DFT results

Crystal	Symmetry	System	Theory	Remark	Result
H_i near the SiO2/Si-strained Si0.75Ge0.25(110) interface	-	0.3 Å into the Si0.75Ge0.25 from interface 1, bonded to 2 Si at charge +1, bonded to 1 Si at charge -1, Fermi level at the VBM of Si0.75Ge0.25, against H2 molecules	DFT (r2SCAN)	one site in one model; not checked against measurements	formation energy (charge +1) 0.90 eV; formation energy (charge -1) 1.46 eV
the second transition state in the aqueous cleavage of the Ti-N bond of TiF3-NHTi(OH)3 (a cluster model of the oxidised surface of a nitride of Ti) by HF	-	3 further explicit waters, etchant at 1 mol/L, a path on which the metal first binds the new group; at this point: Ti-N breaks	B3LYP-D4/C-PCM	-	Ti-N distance (bond to the leaving group) 3.101 Å; magnitude of the imaginary frequency 84 cm-1
α-Al2O3	R-3c	Ir on Al's site, charge +2, spin 1, about C1 symmetry, nucleus: O with 1 Ir at 1.87 Å and 3 Al at 1.92 to 2.12 Å, 1.87 Å from the atom with the most spin	hybrid DFT (HSE06)	-	isotropic ¹⁷O hyperfine coupling a -10.5 MHz; axial ¹⁷O hyperfine coupling b (A∥ = a + 2b) 11.1 MHz; quadrupole coupling eQVzz/h of ¹⁷O -3.81 MHz; field-gradient asymmetry η 0.45; net spin on the atom (in its Voronoi cell) 0.250 electrons; net s spin on the atom (in its PAW sphere) 0.004 electrons
ZrO2	P42/nmc	tetragonal structure	DFT (r2SCAN)	-	Bader charge of Zr (on the site beside 8 O) 2.69 e; Bader charge of O (on the site beside 4 Zr) -1.34 e
a-ZnSnO3	-	reaction Zn-O + H2 → Zn-H + H-O of one molecule with one Zn-O bond, at one 2.07 Å bond picked as typical, with the attacked Zn bonded to 4 O, and the leaving O to 3 Zn and 1 Sn at angles of 80°, 109° and 125° to the bond	PBE0-D3(BJ) on r²SCAN+rVV10 geometries	a learned potential made the glass	theoretical gap of the cell at Γ (before the molecule comes) 3.16 eV; theoretical gap of the cell at Γ (with the molecule beside it, before it reacts) 3.31 eV
oxygen vacancy in 1:1:2 amorphous In-Ga-Zn oxide (In:Ga:Zn cation ratio)	-	mean over 4 sites with 2 In + 2 Zn around the O site	hybrid DFT (HSE06)	a learned potential made the glass; not checked against measurements	lowest single-hop barrier (charge +2, the vacancy moves) 0.55 eV
α-tin monoxide	-	complex formed by a substitutional Y impurity at the Sn site and a substitutional Y impurity at the Sn site, charge 0, atom: Y with 5 O at 2.17 to 2.28 Å, part of the defect	r²SCAN ΔSCF	such values missed their lab check, which had only other elements; less sure, as charge may have moved towards the hole	core-level Y 3d binding-energy shift (relative to Y on Sn's site at charge +1) -0.59 eV; final-state (screening) part of the Y 3d shift (relative to Y on Sn's site at charge +1) 0.25 eV
bare Nb(110) substrate	-	ordered monolayer of the thiol C12H26S (R-SH → RS* + ½ H2, R = dodecyl), 5.21 molecules per nm², 2 per cell	optB88-vdW on rev-vdW-DF2 geometries	not checked against measurements; noisy by about 0.05 eV	work function of the uncoated surface 4.70 eV
3C-silicon carbide	-	Pt interstitial, charge +2	DFT (PBEsol)	from a small supercell, whose images affect the defect strongly	distance from Pt to C (the nearest C) 1.87 Å; stretching force constant between Pt and C (the nearest C) 25.4 eV/Å²; distance from Pt to C (the 2nd to 3rd nearest C) 2.15 Å; stretching force constant between Pt and C (the 2nd to 3rd nearest C) 9.6 eV/Å²; distance from Pt to Si (the 2 nearest Si) 2.20 Å; stretching force constant between Pt and Si (the 2 nearest Si) 16.2 eV/Å²
HfO2 on (001) silicon	-	O atom (bonded to 1 Si at 1.64 Å and 1 Hf at 2.02 Å with an angle of 140°; 4.0 Å from the defect's centre; 0.8 Å into the amorphous HfO2 from the interface) at a Si dangling bond (backed by three Si) with N in place of the Si (charge 0; 1.2 Å into the Si from the interface) in a stack	PBEsol ΔSCF on HSE06 geometries	atoms' shifts narrowly missed their lab check; one small model of the interface	core-level O 1s binding-energy shift (relative to the mean line inside the amorphous HfO2 without the defect) 0.25 eV; initial-state part of the O 1s shift (relative to the mean line inside the amorphous HfO2 without the defect) 0.31 eV; final-state (screening) part of the O 1s shift (relative to the mean line inside the amorphous HfO2 without the defect) -0.06 eV
amorphous InGaZnO4 with a low mass density of 5.24 g cm⁻³	-	O atom (bonded to 2 In and 1 Ga; to 2 In, 1 Ga and 1 Zn without the defect; 3.59 Å from the defect) at an O vacancy with one H 2.4 Å away (charge -1; as H on metal; the missing O was bonded to 1 Ga and 2 Zn; the metals nearest to the vacant site are Zn at 1.5 Å, Ga at 1.6 Å, Zn at 1.6 Å, Zn at 3.5 Å and Ga at 3.6 Å)	LAK on r²SCAN geometries	such values missed their lab check; a learned potential made the glass; metals trap two of the electrons, and in HSE06 such forms are almost never as stable as charge +1	quadrupole coupling C_Q of ¹⁷O 3.94 MHz
amorphous 3:1:2 indium-gallium-zinc oxide	-	O atom (bonded to 4 In; 2.55 Å from the defect) at an O vacancy (charge +2; the missing O was bonded to 2 In, 1 Ga and 1 Zn; nearest metals In at 1.9 Å, Ga at 2.0 Å, In at 2.6 Å, In at 2.9 Å and Zn at 3.2 Å)	HSE06 on r²SCAN geometries	such values missed their lab check; a learned potential made the glass; includes a lasting rearrangement of the glass; the sign means little, as η is near 1	quadrupole coupling C_Q of ¹⁷O -2.78 MHz